First-principles data

PBE+D3(BJ) gives a 2D slab of Sn2PtS2Se4 (Cm, No. 8) (1 layer) a cleavage energy E_cl of 0.39 J/m2.

rev-vdW-DF2 predicts that a 2D slab of iron selenide FeSe (P4/nmm, No. 129) (4 layers) (remark: doubtful) has an average nearest-neighbor distance ⟨d_NN⟩ of 2.300 Å, a geometric thickness (center to center of the outermost atoms) of 19.32 Å and an average interlayer spacing of 5.504 Å.

rev-vdW-DF2 gives the (100) surface plane of lithium magnesium arsenide LiMgAs (P4/nmm, No. 129) (9.8 Å film) a WF of 3.98 eV.

PBEsol predicts that a (110)-oriented Sr2InPO6 surface (Fm-3m, No. 225) (8.2 Å film) has a surface energy per unit area of 1.66 J/m2.